{"compound": "Nd2MnO4", "space_group": "I4/mmm", "method": "r²SCAN", "mean atomic volume [Å3/atom]": 14.0}
{"compound": "AlNi4Ti5", "space_group": "P4/mmm, #123", "method": "r²SCAN-L", "remark": "doubtful: it includes the strain energy of another functional's geometry", "formation enthalpy [eV per atom]": -0.35}
{"compound": "WTiS3Se", "space_group": "R3m, #160", "method": "rVV10", "remark": "without LO-TO splitting", "highest Γ-point phonon frequency [cm⁻¹]": 385}
{"compound": "Au3Ta", "space_group": "Fm-3m, #225", "method": "r²SCAN", "formation enthalpy [eV per atom]": 0.04}
{"compound": "Sn2TaS4Se2", "space_group": "C2/m, #12", "method": "r²SCAN+rVV10", "remark": "doubtful: it includes the strain energy of another functional's geometry", "formation enthalpy [eV per atom]": -0.66}
{"compound": "Mg2SiSe4", "space_group": "P-3m1, #164", "method": "SOGGA", "formation enthalpy [eV per atom]": -0.85}
{"compound": "CdHgTe2", "space_group": "P-4m2, #115", "method": "Hartree-Fock", "computed E_g (direct) [eV]": 6.106}
{"compound": "Mn4N (tetramanganese nitride)", "space_group": "Pm-3m, #221", "system": "+3% biaxial strain in the (110) plane, other dimensions held", "method": "DFT-LDA", "remark": "doubtful", "strain energy [meV per atom]": 35.07, "mean in-plane normal stress in the tension-positive convention [GPa]": 17.76}
{"compound": "Bi2Sr2S7", "space_group": "Imma, #74", "system": "at 2 GPa", "method": "r²SCAN", "remark": "doubtful: the cell's symmetry or starting geometry may have kept it from a lower structure", "lattice parameter along the a axis [Å]": 10.27, "b-axis length [Å]": 10.79, "c [Å]": 10.25, "density ρ [g/cm³]": 4.785, "nearest-neighbor distance averaged over all atoms [Å]": 2.640, "shortest bond length from S to its first coordination sphere [Å]": 2.431}
{"compound": "YGe", "space_group": "F-43m, #216", "method": "optB88-vdW", "density of electronic states g(E) within roughly 0.2 eV on either side of the Fermi level [states/eV per atom]": 1.758, "Fermi velocity averaged over the Fermi surface [10⁵ m/s]": 2.017, "energy relative to the Cmcm phase [meV per atom]": 942.0}
{"compound": "Ge2ZrF8", "space_group": "C2/m, #12", "system": "+1% uniaxial strain along [010]", "method": "r²SCAN+rVV10", "maximum first-shell bond length around zirconium [Å]": 2.037, "average transverse strain [%]": -0.117}
{"compound": "B4P3Sb", "space_group": "Amm2, #38", "method": "GGA-PBEsol", "v_t (polycrystal) [km/s]": 5.630, "Θ_D (elastic) [K]": 782.5}
{"compound": "Mn3CrW2", "space_group": "R-3m, #166", "method": "PET-OMat-S (machine-learned potential)", "remark": "without LO-TO splitting", "highest Γ-point phonon frequency [cm⁻¹]": 348}
{"compound": "RhSi4O10", "space_group": "P4/ncc, #130", "method": "HSE06+D3", "net magnetization [Bohr magnetons per atom]": 0.20}
{"compound": "In3AlSb3P", "space_group": "P3m1", "method": "DFT-LDA", "computed E_g [eV]": 0.00}
{"compound": "AlIrCoTi", "space_group": "P4222, #93", "method": "r²SCAN", "mean atomic volume [Å3/atom]": 13.5}
{"compound": "CdS", "space_group": "P3m1", "system": "on the lattice of HgS", "method": "WC", "computed E_g (direct) [eV]": 0.897, "expt.": "unstrained CdS (wurtzite, P63mc): band gap 2.5 eV"}
{"compound": "InGa4P3Bi2", "space_group": "R3m, #160", "method": "GGA-PBEsol", "mean atomic volume [Å3/atom]": 25.5}
{"compound": "Al3S4", "space_group": "Fd-3m, #227", "method": "DFT-LDA", "remark": "without LO-TO splitting", "highest Γ-point phonon frequency [cm⁻¹]": 404}
{"compound": "Ag3Fe2NiIr", "space_group": "Cm, #8", "method": "GGA-PBEsol", "density of electronic states g(E) within roughly 0.2 eV on either side of the Fermi level [states/eV per atom]": 0.847, "DOS spin polarization near E_F [%]": -43.56, "maximum spin magnetic moment on a single atom [μ_B]": 2.834}
{"compound": "wurtzite cadmium selenide", "space_group": "P63mc, #186", "system": "+2.4% uniaxial strain along [1-100], other dimensions held", "method": "r²SCAN", "computed E_g [eV]": 1.02, "expt.": "unstrained CdSe (P63mc): band gap 1.7 eV (300 K)"}
{"compound": "Ti5ZrN8", "space_group": "Cmmm, #65", "method": "r²SCAN", "formation enthalpy [eV per atom]": -1.50}
{"compound": "CrTa3Zr2", "space_group": "R-3m, #166", "system": "-1.2% uniaxial strain along [1-100]", "method": "rVV10", "computed E_g [eV]": 0.00}
{"compound": "Zn2CdMgO4", "space_group": "Pm, #6", "system": "+2% biaxial strain in the (010) plane", "method": "GGA-PBEsol", "remark": "doubtful", "long-wavelength refractive index n_∞ averaged over polarisation directions": 2.313}
{"compound": "SnGeSi6", "space_group": "I-4, #82", "system": "+1.2% biaxial strain in the (100) plane", "method": "DFT-LDA", "computed E_g [eV]": 0.31}
{"compound": "TaPt2Se3Te3", "space_group": "Cm", "method": "optB88-vdW", "density of electronic states g(E) within roughly 0.2 eV on either side of the Fermi level [states/eV per atom]": 0.476}
{"compound": "CdUSr2O6", "space_group": "Fm-3m, #225", "method": "DFT-LDA", "computed E_g (direct) [eV]": 1.816}
{"compound": "Al2NiPt", "space_group": "Pm-3m, #221", "method": "HSE", "computed E_g [eV]": 0.00}
{"compound": "Cu4Mg2CaSr", "space_group": "P4/mmm, #123", "method": "GGA-PBEsol", "density of electronic states g(E) within roughly 0.4 eV on either side of the Fermi level [states/eV per atom]": 0.429}
{"compound": "C14H10P2", "space_group": "P21/c, #14", "method": "PBEsol+D3", "formation enthalpy [eV per atom]": 0.15}
{"compound": "C4H4N6S5", "space_group": "P21/c, #14", "method": "DFT-LDA", "electron effective mass [m0]": 4.01}
{"compound": "PdCsO6Br", "space_group": "P312, #149", "system": "on the lattice of CsPdO6I", "method": "HSE", "computed E_g (direct) [eV]": 2.684}